Calculated properties

optPBE-vdW predicts that Cu₃Ga₈Ge₄ (No. 5) (remark: doubtful: it includes the strain energy of another functional's geometry) has a formation energy referenced to the P3121 phases of CuGe₄ and CuGa₄ of -21.06 meV per atom.